DFT results

Within HSE06 + SOC, hole transport in Ba3Mo2O9 in R-3c (remark: The holes are so heavy that they may hop rather than move in bands, which the calculation assumes) is found to have a Seebeck coefficient at 300 K (doping 1e+18 per cm³) of 702 μV/K, a Seebeck coefficient at 300 K (doping 1e+19 per cm³) of 504 μV/K, a Seebeck coefficient at 300 K (doping 1e+20 per cm³) of 305 μV/K and a Seebeck coefficient at 300 K (doping 1e+21 per cm³) of 109 μV/K.

Within r2SCAN + SOC, n-type carriers in Bi2WO6 in C2/m is found to have a Seebeck coefficient at 300 K (doping 1e+18 per cm³) of -690 μV/K, a Seebeck coefficient at 300 K (doping 1e+19 per cm³) of -491 μV/K, a Seebeck coefficient at 300 K (doping 1e+20 per cm³) of -292 μV/K and a Seebeck coefficient at 300 K (doping 1e+21 per cm³) of -92 μV/K.

Within HSE06 + SOC, holes in NaZnF3 in Pnma is found to have a Seebeck coefficient at 300 K (doping 1e+18 per cm³) of 736 μV/K, a Seebeck coefficient at 300 K (doping 1e+19 per cm³) of 537 μV/K, a Seebeck coefficient at 300 K (doping 1e+20 per cm³) of 341 μV/K and a Seebeck coefficient at 300 K (doping 1e+21 per cm³) of 152 μV/K.

N-type carriers in Ca2Ga2SiO6(OH)2 in I-42m was studied in HSE06 + SOC, where its Seebeck coefficient at 300 K (doping 1e+18 per cm³) equals -392 μV/K, its Seebeck coefficient at 300 K (doping 1e+19 per cm³) equals -202 μV/K and its Seebeck coefficient at 300 K (doping 1e+20 per cm³) equals -63 μV/K.

Hole transport in In2AlAs3 in I-4m2 was studied in r2SCAN + SOC (remark: The undoped crystal's own electrons and holes change the coefficient by 10 μV/K or more up to 10¹⁸ per cm³ at 900 K, and the second set's often at heavier doping and lower temperature too. Those values hang on the gap, and on giving electrons and holes the same relaxation time. r2SCAN usually makes a gap too narrow. HSE06 gives these bands a gap of 1.03 eV), where its Seebeck coefficient at 300 K (doping 1e+18 per cm³) equals 389 μV/K, its Seebeck coefficient at 300 K (doping 1e+19 per cm³) equals 227 μV/K, its Seebeck coefficient at 300 K (doping 1e+20 per cm³) equals 111 μV/K and its Seebeck coefficient at 300 K (doping 1e+21 per cm³) equals 44 μV/K.

Within HSE06 + SOC, hole transport in half-Heusler YPdSb is found to have a Seebeck coefficient at 300 K (doping 1e+18 per cm³) of 350 μV/K, a Seebeck coefficient at 300 K (doping 1e+19 per cm³) of 169 μV/K and a Seebeck coefficient at 300 K (doping 1e+20 per cm³) of 53 μV/K.

Within r2SCAN + SOC, hole transport in WMoSe4 in P-6m2 (remark: The undoped crystal's own electrons and holes change the coefficient by 10 μV/K or more up to 10¹⁸ per cm³ at 900 K, and the second set's often at heavier doping and lower temperature too. Those values hang on the gap, and on giving electrons and holes the same relaxation time. r2SCAN usually makes a gap too narrow. HSE06 gives these bands a gap of 1.27 eV) is found to have a Seebeck coefficient at 300 K (doping 1e+18 per cm³) of 526 μV/K, a Seebeck coefficient at 300 K (doping 1e+19 per cm³) of 330 μV/K, a Seebeck coefficient at 300 K (doping 1e+20 per cm³) of 149 μV/K and a Seebeck coefficient at 300 K (doping 1e+21 per cm³) of 28 μV/K.

Hole transport in TmBi2O4Cl in P4/mmm was studied in HSE, where its Seebeck coefficient at 300 K (doping 1e+18 per cm³) equals 557 μV/K, its Seebeck coefficient at 300 K (doping 1e+19 per cm³) equals 360 μV/K, its Seebeck coefficient at 300 K (doping 1e+20 per cm³) equals 175 μV/K and its Seebeck coefficient at 300 K (doping 1e+21 per cm³) equals 65 μV/K.